diamond(111), with one F on each top C atom, etch step (*C)3CF + HF(g) → (*C)2CF2 + *CH (HF breaking the C-C back bond), 0.88 nm² cell; r2SCAN+rVV10; final-state length of the newly formed C–F bond: 1.32 Å; final-state length of the newly formed C–H bond: 1.03 Å